{"formula": "ZnO (zinc monoxide)", "case": "Ga substitutional on Zn next to a vacancy on the Zn sublattice, charge 0, spin 1/2, about C1 symmetry, nucleus: Zn with 4 O at 1.97 to 1.98 Å, 3.55 Å from the atom with the most spin", "xc": "HSE", "⁶⁷Zn quadrupolar coupling constant C_Q [MHz]": -1.15, "asymmetry of the EFG tensor": 0.55, "net spin within the atom's Voronoi cell [electrons]": -0.001, "p-projected spin magnetization within the atom's PAW sphere [electrons]": -0.001, "N_d↑ − N_d↓ in the atom's PAW sphere [electrons]": 0.001}
{"formula": "CdI2-type nickel ditelluride", "case": "r2SCAN structure", "xc": "HSE06 + Boltzmann transport with a constant relaxation time", "remark": "the same calculation in r2SCAN missed its lab check on Hall coefficients for a constant mean free path; without dispersion, so weakly bound layers or chains may lie too far apart; a component's sign depends on the scattering that is assumed", "low-field Hall coefficient R_0 for H ∥ a at T = 295 K [×10⁻¹⁰ m³/C]": -1.72, "low-field ordinary Hall coeff. (295 K, B ∥ c, n-type negative) [×10⁻¹⁰ m³/C]": -3.08, "ordinary Hall effect (OHE) coefficient averaged over orientations at 295 K (weak field, negative for electrons) [×10⁻¹⁰ m³/C]": -2.17}
{"formula": "amorphous phase of In-Ga-Zn-O with 2:1:1 cation stoichiometry", "case": "O atom (bonded to 1 In, 1 Ga and 2 Zn at 1.88 to 2.15 Å), defect-free, quenched sample 7", "xc": "LAK on r²SCAN geometries", "remark": "such values missed their lab check; a learned potential made the glass", "¹⁷O quadrupole coupling constant (C_Q) [MHz]": -2.55}
{"formula": "beta-trisilicon tetranitride", "case": "H substitutional on N, on the 2c site with 3 Si neighbours at a mean 1.73 Å", "xc": "r²SCAN with HSE06 band edges", "most positive thermodynamically stable charge state [e]": 2, "lowest stable charge state [e]": -2}
{"formula": "cubic Mo (molybdenum)", "sg": "Im-3m", "case": "free-standing 0.22 nm thick (110) film, 1 atomic layer", "xc": "r²SCAN", "remark": "not checked against measurements; the relaxation wasn't fully converged; magnetic here, unlike the bulk, perhaps spuriously", "E − E_bulk per atom at 0 K [eV atom⁻¹]": 3.101, "surface excess energy based on nominal area at 0 K [J m⁻²]": 3.53}
{"formula": "(100) slab in vacuum with 8 cation layers cleaved from bulk rock-salt MgO (space group Fm-3m)", "case": "2×2 cell, with 4 HF taken up on each face per 35 Å² cell", "xc": "one-shot HSE06 on r²SCAN+rVV10 orbitals and geometries", "remark": "not checked against measurements; it may have no barrier to the lower form; sensitive to the arrangement of H; only metastable", "ionization energy shift with respect to the bare film (referenced to the bulk band edge, average of both faces) [eV]": 2.07}
{"formula": "periodic (111) heterostructure of alternating SrTiO3 and LaScO3 perovskite layers", "case": "1 and 1 cation planes in turn, stress-free, space group Pc, pseudocubic axes a ≤ b ≤ c", "xc": "DFT-LDA", "remark": "not checked against measurements; the cell is polar, so this may be a frozen ferroelectric's response; omits the quantum motion that keeps real SrTiO3 non-polar", "ionic polarisation using formal charges [μC cm⁻²]": 2.6}
{"formula": "amorphous InGaZnO4 (a-InGaZnO4)", "case": "O atom (bonded to 1 In and 3 Zn at 1.87 to 2.18 Å), defect-free, quenched sample 4", "xc": "HSE06 on r²SCAN geometries", "remark": "such values missed their lab check; a learned potential made the glass; the sign means little, as η is near 1", "¹⁷O quadrupole coupling constant (C_Q) [MHz]": -2.44}